## HfTaC2 (space group R-3m)
LDA results
volume: 11.4 Å³/atom

## Mg2STe (space group P3m1, trigonal)
GGA-PBEsol results
volume: 27.5 Å³/atom

## AgAlW2O8 (space group P2/c)
r²SCAN results
volume: 11.5 Å³/atom

## Sn3Ge5 (space group P-43m, cubic)
GGA-PBEsol results
volume: 27.1 Å³/atom